Simulation summary

Calculations on a (100) slab of Mg4LaIr2 (P42/mnm, tetragonal) (8.4 Å slab) with r2SCAN yield a WF of 3.67 eV.
With PBEsol, we obtain for a (010) slab of Sc3AsTe (P21/m, monoclinic) (5.9 Å slab) a WF of 3.38 eV.
With HSE06, we obtain for the (100) surface of Ti2Pt3Zn (C2/m) (12.3 Å film) a WF of 4.18 eV.
With WC, we obtain for a (001) slab of ScZnIn2 (film thickness ca. 7 Å, {0001} surface in the underlying hexagonal setting, Mg substitution at the outermost In positions) a WF of 3.74 eV.
With optB88-vdW, we obtain for a (11-20) slab of ordered RhZn2Ge0.5Si0.5 (P-6m2, hexagonal) (8.1 Å slab) a WF of 4.86 eV.
Calculations on a (11-20) slab of TaVCrC2 (R3m, rhombohedral) (8.9 Å slab) with PBEsol yield a WF of 4.01 eV.
With PBEsol, we obtain for a (010) slab of Hf2NiSi2 (C2/m, monoclinic) (3.8 Å slab) a WF of 4.36 eV.
With PBEsol, we obtain for the (110) surface of CoNiCu3Al5 (P4mm) (8.2 Å film) a WF of 4.72 eV.
With rMS-RPBEl, we obtain for a (110) slab of Y8Al (I4/mmm, tetragonal) (22.1 Å slab) a WF of 2.85 eV.
Calculations on a (110) slab of LiMgPdSn (F-43m, cubic) (4.5 Å slab) with PBEsol yield a WF of 3.88 eV.
Calculations on the (110) surface of CaBi (P4/mmm) (13.1 Å film) with BEEF-vdW yield a WF of 3.80 eV.
Calculations on the (110) surface of In6Ga2Bi (C2/m) (8.5 Å film) with r2SCAN yield a WF of 3.80 eV.
With PBEsol, we obtain for a (11-20) slab of YHf2N3 (P-3m1, trigonal) (9.7 Å slab) a WF of 2.99 eV.
Calculations on a (100) slab of TiNbMo4 (Cmmm, orthorhombic) (8.9 Å slab) with HSE06 yield a WF of 4.47 eV.
Calculations on a (10-10) slab of europium (P63/mmc, hexagonal) (9.9 Å slab) with PBEsol yield a WF of 2.94 eV. When Eu (bcc, Im-3m) is measured, the work function is 2.5 eV.
With r2SCAN, we obtain for a (100) slab of Ta3W3Mo2 (Immm, orthorhombic) (8.0 Å slab) a WF of 4.02 eV.
Calculations on the (100) surface of ScCuB (Cmcm) (6.8 Å film) with r2SCAN yield a WF of 4.01 eV.
With r2SCAN, we obtain for a (100) slab of SrAg5In (I-4m2, tetragonal) (7.2 Å slab) a WF of 3.96 eV.
With r2SCAN, we obtain for a (110) slab of Ti3Ir (Fm-3m, cubic) (6.6 Å slab) a WF of 4.24 eV.
With MVS, we obtain for the (110) surface of CaYS2 (P4/mmm) (8.3 Å film) (remark: doubtful) a WF of 1.88 eV.
Calculations on a (10-10) slab of LaPt4Zn2Al (R-3m, rhombohedral) (3.7 Å slab) with PBEsol yield a WF of 3.62 eV.
With rev-vdW-DF2, we obtain for a (11-20) slab of SrMgPd4Sn2 (R-3m, rhombohedral) (6.8 Å slab) a WF of 4.02 eV.
Calculations on a (010) slab of Mg8Ag2In (Imm2, orthorhombic) (7.1 Å slab) with LDA yield a WF of 3.22 eV.
Calculations on the (101) surface of ScTi2Ga4 (I4/mmm) (8.3 Å film) with r2SCAN yield a WF of 4.54 eV.
With HSE06, we obtain for a (100) slab of Ti7Rh (Immm, orthorhombic) (7.7 Å slab) a WF of 3.49 eV.
Calculations on a (11-20) slab of BaYPt2P2 (P-3m1, trigonal) (10.3 Å slab) with v2-sregTM yield a WF of 3.56 eV.
Calculations on the (110) surface of bcc Fe (Im-3m) (9.9 Å film) with LDA yield a WF of 5.26 eV. In experiments on the (110) surface of Fe (Im-3m), the work function is 5.05 eV (bcc, single crystal, (110) face).
Calculations on a (11-20) slab of Mn3N (P-6m2, hexagonal) (3.8 Å slab) with r2SCAN (remark: doubtful) yield a WF of 3.56 eV.
Calculations on a (001) slab of AuCuIn (thickness ≈ 14 Å, indices referred to the ordered cell) with HSE06 yield a WF of 4.25 eV.
Calculations on a (100) slab of CaPd2Sn (Pna21, orthorhombic) (11.2 Å slab) with r2SCAN yield a WF of 3.33 eV.
With rVV10, we obtain for a 2D sheet of Pt3TiTeSe7 (Cm, monoclinic) (2-layer) (remark: doubtful) a WF of 5.30 eV.
Calculations on a (111) slab of Hf2Ru6C (Fm-3m, cubic) (13.7 Å slab) with PBEsol yield a WF of 4.86 eV.